| Compound | Symmetry | Case | Theory | Remark | E_f [eV] |
|---|---|---|---|---|---|
| ScPtPd2 | P4/mmm, #123 | neutral scandium vacancy defect (VSc), 32-atom cell, from the pure elements | r2SCAN+SOC | doubtful: it includes the strain energy of another functional's geometry | 5.18 |
| Pt8Cu | I4/mmm, #139 | neutral copper-on-platinum antisite (CuPt) (next to 2 Cu and 10 Pt), 27-atom cell, Pt-rich | PET-MAD-S 1.6 (machine-learned potential) | - | 0.09 |
| CaNi8 | I4/mmm, #139 | neutral hydrogen interstitial defect (H_i), 27-atom cell, from the pure elements | GGA-PBEsol | - | -0.39 |
| NbMnRuIr | F-43m, #216 | neutral iridium-on-ruthenium antisite (IrRu), 32-atom cell, from the pure elements | r²SCAN | - | -0.12 |